According to DFT (r2SCAN), a Ge dangling bond with two Ge and one Si back-bond near the SiO2/Si0.25Ge0.75(001) interface, the Si0.25Ge0.75 relaxed (0.5 Å into the Si0.25Ge0.75 from interface 2, total charge -1, reaction: Ge-H + H in a bond of the channel → bare Ge + H2) (remark: one path at one site in one model; the bonds that change differ from those named; the same calculation in HSE06 missed its lab check) has an energy of the initial state relative to the neutral dangling bond alone, H2 in the gas and an electron at the conduction edge of Si0.25Ge0.75 of -0.64 eV and an energy of the transition state relative to the neutral dangling bond alone, H2 in the gas and an electron at the conduction edge of Si0.25Ge0.75 of 0.39 eV.